MgGeSeCl2 [P3m1, no. 156]
functional: HSE06
calculated Eg (direct): 3.24 eV
calculated band gap with SOC: 2.87 eV